Task: estimate the RPBE on rescaled rev-vdW-DF2 geometries result for a single Ru-for-Al substitution 4.4 Å under the mixed Al–Ir termination of IrAl(110) (remark: the same calculation in rev-vdW-DF2 missed its lab check on pure metals).
Answer: E$_{sub}$ (Ru replacing Al, solid Ru and Al as references) 3.96 eV

Task: estimate the r²SCAN+rVV10 on rescaled rev-vdW-DF2 geometries result for Ru substituting for one Si atom at a depth of 1.9 Å in Si-terminated PtSi(011) (b < a < c setting, Ru relaxes off-site) (remark: the same calculation in rev-vdW-DF2 missed its lab check on pure metals; a whole plane shifted sideways, so it may depend on the slab's size; metastable, as a structure with a displaced host atom lies lower).
Answer: E$_{sub}$ (Ru replacing Si, solid Ru and Si as references) 2.29 eV and segregation energy E$_{seg}$ with respect to the same type of site at a depth of 5.1 Å (negative if this site is favoured) -0.35 eV